First-principles data

NiBTe3 [P-31m] | r2SCAN+rVV10 | density: 6.81 g/cm³ | formation energy with respect to competing phases: 80 meV per atom | E_coh: 3.81 eV/atom | DOS at the Fermi level: 0.22 per eV per atom
CuPd5Ni4 [P4/mmm, No. 123] | DFT (LDA) | bulk modulus K: 229 GPa